Calculated properties

formula  space group  theory  result  experiment
Cs2NaTcCl6  Fm-3m  DFT (r2SCAN)  density 3.56 g cm⁻³; E<sub>compound</sub> − E<sub>competing</sub> phases 50 meV atom⁻¹; cohesive energy per atom 3.41 eV per atom  -
NaLu2HF6  P3  hybrid DFT (HSE06)  atomic volume 12.1 Å³/atom  -
Li<sub>4</sub>Sr<sub>3</sub>Ge<sub>2</sub>N<sub>6</sub>  C2/m  hybrid DFT (HSE06)  calculated E<sub>gap</sub> 3.34 eV  -
NaNbO<sub>2</sub>  P6<sub>3</sub>/mmc  hybrid DFT (HSE06)  ΔE<sub>f</sub> -2.32 eV per atom  -
NaCuSe  P6<sub>3</sub>/mmc  hybrid DFT (HSE06)  ΔE<sub>f</sub> -0.78 eV per atom  -
HgF  I4/mmm  r²SCAN+rVV10  ΔE<sub>f</sub> -1.38 eV per atom  formation enthalpy -485 kJ/mol for Hg2F2, or -1.257 eV/atom
MnFeAs  Pnma  DFT (r2SCAN)  ΔE<sub>f</sub> -0.19 eV per atom  -
NaNbV<sub>2</sub>O<sub>6</sub>  C2/m  r²SCAN+U  atomic volume 12.0 Å³/atom  -
CsSc(SH)<sub>4</sub>  I-4  G0W0 with the Bethe-Salpeter equation (from r²SCAN)  lowest G₀W₀-BSE excitation energy at Q = 0 4.53 eV; calculated binding energy of the exciton associated with the optical gap 1.54 eV  -
Cs2NiTe2  P-1  DFT (r2SCAN)  ΔE<sub>f</sub> -0.81 eV per atom  -
SrCaAsCl  R-3m  hybrid DFT (HSE06)  calculated smallest direct gap 1.90 eV  -
Mn2O(PO4)  C2/c  r²SCAN+U  density 3.97 g cm⁻³; E<sub>compound</sub> − E<sub>competing</sub> phases 20 meV atom⁻¹  -
La<sub>3</sub>Yb<sub>2</sub>Sb<sub>3</sub>As  P6<sub>3</sub>/mcm  DFT (r2SCAN)  site magnetic moment (max.) 0.03 μ_B; saturation magnetization 0.02 T; magnitude of the spin polarisation of the Fermi-level density of states 36 %  -
β-cobalt(II) pyroarsenate  C2/m  DFT (r2SCAN)  ΔE<sub>f</sub> -1.28 eV per atom  -
Na2Fe3F8  R-3m  r²SCAN+U  atomic volume 13.6 Å³/atom  -
RbNaTiO3  C2/c  DFT (r2SCAN)  ΔE<sub>f</sub> -2.67 eV per atom  -
SnGeS<sub>2</sub>  P6<sub>3</sub>mc  hybrid DFT (HSE06)  calculated smallest direct gap 1.46 eV; calculated band gap with SOC 0.75 eV  -
Li<sub>4</sub>MnO<sub>3</sub>  Imm2  DFT (r2SCAN)  magnetization M 0.00 μ_B/atom  -
SrI<sub>2</sub> (strontium diiodide)  C2/m  r²SCAN+rVV10  ΔE<sub>f</sub> -1.90 eV per atom  SrI2 (Pbca): formation enthalpy -561.49 kJ/mol (single crystal, 298.15 K, solution calorimetry)
ScTaReIr  F-43m  DFT (r2SCAN)  ΔE<sub>f</sub> -0.65 eV per atom  -
NaLi(BF<sub>4</sub>)<sub>2</sub>  Amm2  r²SCAN0  magnetization M 0.00 μ_B/atom  -
CaCu<sub>2</sub>TeBr<sub>2</sub>  P2<sub>1</sub>/c  HSE06 with spin-orbit coupling  calculated E<sub>gap</sub> 0.44 eV  -
Na<sub>4</sub>CuNiS<sub>4</sub>  I222  DFT (r2SCAN)  ΔE<sub>f</sub> -0.92 eV per atom  -
Cu2ZnSiSe4  I-4  r²SCAN+rVV10  frequency of the most intense infrared-active mode 388 cm^-1; IR intensity of the strongest mode 696 km/mol per formula unit; total IR intensity per unit volume 8.94 km/mol per Å³; relative contribution of the strongest band to the total infrared intensity 47 %; highest Γ-point phonon frequency without LO–TO splitting 393 cm^-1  -